Computed values

HCHO on MeCp-covered Rh(111) (MeCp coverage 1.9 nm⁻²), A = 1.57 nm² by rev-vdW-DF2 -> minimum bond length from adsorbed-species carbon to surface rhodium 2.08 Å, minimum bond length from adsorbed-species oxygen to surface rhodium 2.16 Å, C–H bond length in the adsorbate 1.11 Å, C–O bond length in the adsorbate 1.39 Å